We ran PET-OMAD-S (machine-learned potential) on orthorhombic Ta₆V₂Pd (Immm) and found that its formation energy from the elements is -0.06 eV/atom.

We ran hybrid DFT (HSE06) on triclinic Cd₄ZnHgS₆ (P1) and found that its formation energy from the elements is -0.68 eV/atom.

When Fe4MnRuPt4Ni2 (P4mm) is calculated with PET-OMat-S (machine-learned potential), the formation energy from the elements is -0.11 eV/atom.

We ran DFT (PBEsol) on cubic dipotassium hexafluorostannate (Fm3̄m) and found that its formation energy from the elements is -2.72 eV/atom.

When Y4CdAuZn2 (Pmm2) is calculated with SOGGA, the formation energy from the elements is -0.46 eV/atom.

We ran PET-OMAD-S (machine-learned potential) on orthorhombic Ta₂W₃Ge (Cmmm) and found that its formation energy from the elements is 0.07 eV/atom.

We ran hybrid DFT (HSE06) on tetragonal Cs₄SnPb₃Br₁₂ (I4/m) and found that its formation energy from the elements is -1.43 eV/atom.

When rhombohedral TiNbZrS₃Se₃ (R3) is calculated with HSE06+D3(BJ) (remark: doubtful: it includes the strain energy of another functional's geometry), the formation energy from the elements is -1.34 eV/atom.

We ran DFT (r2SCAN) on monoclinic silver indium ditelluride (P2₁) and found that its formation energy from the elements is -0.34 eV/atom. In experiments on AgInTe2 (I-42d), the formation enthalpy is -123 kJ/mol.

When Ti3Fe2Pt (P4/mmm) is calculated with PET-OMat-S (machine-learned potential), the formation energy from the elements is -0.55 eV/atom.

We ran OFR2 on cubic CaHfPb₂O₆ (F4̄3m) and found that its formation energy from the elements is -2.11 eV/atom.

When Li2SiTe3 (Imm2) is calculated with DFT-LDA (remark: doubtful: it includes the strain energy of another functional's geometry), the formation energy from the elements is -0.48 eV/atom.

When trigonal TlCdCrBr₆ (P312) is calculated with vdW-DF2 (remark: doubtful: it includes the strain energy of another functional's geometry), the formation energy from the elements is -1.12 eV/atom.

We ran DFT (PBEsol) on TiAuNiGa (F-43m) and found that its formation energy from the elements is -0.40 eV/atom.

We ran hybrid DFT (HSE06) on monoclinic BaSr₂O₃ (C2/m) and found that its formation energy from the elements is -2.67 eV/atom.

When CdHg3Pb2Si2P8 (C2) is calculated with vdW-DF-cx (remark: doubtful: it includes the strain energy of another functional's geometry), the formation energy from the elements is 0.01 eV/atom.